formula & system & functional & remark & Bader charge of the reacting Hf atom at the transition state [e] & Bader charge of the reacting H atom at the transition state [e] \\
\hline
α-cristobalite SiO2(101) with 4.9 single silanols per nm² & etch step (*O)HfF3 + H2O(g) → *OH + HfF3(OH)(g) (H2O breaking the last Hf-O back bond; once the site has reacted with 2 HF; Hf in place of the reacting Si atom; the site also has a dative bond to *OH), 1.63 nm² cell & r2SCAN+rVV10 & the reference surface relaxed to a lower form; the saddle covers only part of the step; charges from the smooth valence density & 2.74 & 0.68 \\